{"compound": "monoclinic K2TeBr6", "method": "r²SCAN+rVV10", "energy required to release solid Br [eV atom⁻¹]": 0.62, "mass of bromine liberated in step 1 relative to initial sample mass [%]": 46.6}
{"compound": "CsSnBr3", "space_group": "P2_1/c, monoclinic", "method": "r²SCAN+rVV10", "energy required to release solid Br [eV atom⁻¹]": 1.33, "mass of bromine liberated in step 1 relative to initial sample mass [%]": 24.4}
{"compound": "vacancy-ordered double perovskite Cs2PdBr6", "method": "r²SCAN+rVV10", "energy required to release solid Br [eV atom⁻¹]": 0.53, "mass of bromine liberated in step 1 relative to initial sample mass [%]": 18.8}